First-principles data

[r²SCAN] ordered Hg0.25Zn0.75S [P3m1], (0001) biaxial strain, ε = +1%: direction-averaged hole mass m_h (harmonic mean) = 0.485 m_0, strain energy per atom = 1.665 meV per atom, ⟨σ_∥⟩ (tension positive) = 1.252 GPa
[rVV10] C10H10Cl4N2Pt [C2/m], at 6 GPa: direction-averaged hole mass m_h (harmonic mean) = 3.079 m_0
[optB86b-vdW] lead magnesium sulfide (PbMgS2) [P3m1], at 4 GPa: direction-averaged hole mass m_h (harmonic mean) = 0.578 m_0
[rev-vdW-DF2] C6H8N2O4S [P21/m] (remark: doubtful): direction-averaged hole mass m_h (harmonic mean) = 7.573 m_0
[GGA-PBEsol] magnesium metastannate [R32]: direction-averaged hole mass m_h (harmonic mean) = 2.073 m_0
[r²SCAN] wolframite-type magnesium wolframate [P2/c], -1.5% [010] uniaxial strain, lateral dimensions fixed (remark: doubtful): direction-averaged hole mass m_h (harmonic mean) = 3.997 m_0
[GGA-PBEsol] magnesium mercury zinc telluride (Mg2HgZn2Te5) [I-4m2]: direction-averaged hole mass m_h (harmonic mean) = 0.239 m_0
[DFT-LDA] F6GeNaTl [F-43m] (remark: doubtful): direction-averaged hole mass m_h (harmonic mean) = 1.427 m_0
[DFT-LDA] cesium silver sulfide (CsAgS3) [C2/c] (remark: doubtful): direction-averaged hole mass m_h (harmonic mean) = 3.348 m_0
[r2SCAN+D3(BJ)] La4SiGeBr4 [P2/m] (remark: doubtful): direction-averaged hole mass m_h (harmonic mean) = 0.914 m_0
[rVV10] C2F6Hg2O6S2 [P-1] (remark: doubtful): direction-averaged hole mass m_h (harmonic mean) = 4.376 m_0
[N12-SX] cesium silver hydride (Cs3AgH4) [Imm2] (remark: doubtful): direction-averaged hole mass m_h (harmonic mean) = 1.188 m_0
[r²SCAN] STeY [Cm] (remark: doubtful): direction-averaged hole mass m_h (harmonic mean) = 1.042 m_0
[SCAN] ordered Ga0.8Al0.2As [I-4], (001) biaxial strain, ε = +1%: direction-averaged hole mass m_h (harmonic mean) = 0.134 m_0, strain energy per atom = 1.618 meV per atom, ⟨σ_∥⟩ (tension positive) = 1.190 GPa
[GGA-PBEsol] strontium tin nickel fluoride (SrSn2NiF8) [P2/m]: direction-averaged hole mass m_h (harmonic mean) = 1.228 m_0, maximum spin magnetic moment on a single atom = 1.642 μ_B
[r²SCAN] CaIn2O4 [Fd-3m] (remark: doubtful): direction-averaged hole mass m_h (harmonic mean) = 1.810 m_0
[optB88-vdW] nickel palladium tin sulfide (NiPdSn2S6) [Cm], same cell size and shape as PdPtSn2S6: direction-averaged hole mass m_h (harmonic mean) = 2.254 m_0
[r²SCAN] magnesium cadmium mercury selenide (MgCd2Hg2Se5) [C222_1]: direction-averaged hole mass m_h (harmonic mean) = 0.197 m_0, total energy with respect to the I-4m2-ordered phase = 2.239 meV per atom
[GGA-PBEsol] Si2CN4 [Aea2] (remark: doubtful): direction-averaged hole mass m_h (harmonic mean) = 1.951 m_0
[HSEsol] B1 zinc monoxide, ε_[111] = -1%, uniaxial (remark: doubtful): direction-averaged hole mass m_h (harmonic mean) = 0.730 m_0 [experiment: unstrained ZnO (wurtzite, P63mc): hole mass = 0.59 m_e (single value)]
[r²SCAN] AuCs4O2RbS [P4/mmm] (remark: doubtful): direction-averaged hole mass m_h (harmonic mean) = 1.790 m_0
[r2SCAN+rVV10] cesium scandium silver fluoride (Cs2ScAgF6) [Fm-3m]: direction-averaged hole mass m_h (harmonic mean) = 2.817 m_0
[rVV10] CSe2 [P42/mnm], at 2 GPa (remark: doubtful): direction-averaged hole mass m_h (harmonic mean) = 0.580 m_0
[DFT-LDA] HgMg2S2Se [P3m1]: direction-averaged hole mass m_h (harmonic mean) = 0.247 m_0